Within GW (G0W0 from PBEsol), neutral antisite In on the Sc sublattice (In(Sc)) (site 1 of 2) in rhombohedral Y3Sc2In2N7 (R3m) (42-atom cell) is found to have a calculated width of the largest electronic gap close to EF of 1.923 eV and a calculated HOMO-LUMO gap of 1.923 eV.
Within r²SCAN+SOC, a neutral Au self-interstitial (Au(i)) in cubic PtAu7 (Fm-3m) (32-atom cell, Pt-rich) is found to have a formation enthalpy of 4.03 eV.
Within DFT-PBEsol, orthorhombic Zr2Ti3CrN6 (Amm2) is found to have a lattice parameter a of 4.347 Å, a unit-cell parameter b of 4.348 Å and a cell length c of 12.92 Å.
Within BEEF-vdW, substitutional Sb on the Rh site (Sb(Rh)) in CsCl-type RhIn (1 in 16) (remark: doubtful: it includes the strain energy of another functional's geometry) is found to have a substitution energy E_sub of 3.03 eV.
The (100) surface of Pd2NiF8 (C2/m) (8.9 Å film) was studied in DFT-PBEsol (remark: not the ground state), where its electronic density of states near the Fermi level (within about 0.2 eV) equals 0.384 states/eV per atom and its largest local magnetic moment (spin contribution) equals 0.838 μ_B.
Within DFT-r2SCAN, orthorhombic Zr4P3O (Cmmm) is found to have a mean atomic volume of 16.9 Å³ per atom.
Within HISS, a (100)-oriented orthorhombic MgGaNO surface (Pca2_1) (11.2 Å film) is found to have a calculated direct gap Eg,dir of 3.652 eV.
orthorhombic HfTi5CuTe2 (Amm2) was studied in PET-OMAD-S (machine-learned potential), where its heat of formation equals -0.40 eV atom⁻¹.